Simulation summary

r2SCAN run on Ca at the Σ5 (310)[001] symmetric tilt grain boundary in bcc Mo, substituting for Mo 2.1 Å from the boundary plane, one solute atom per 0.78 nm² (remark: this method missed its lab check) finished: segregation energy from substitutional solution in bulk molybdenum (negative when the solute is bound) = -0.36 eV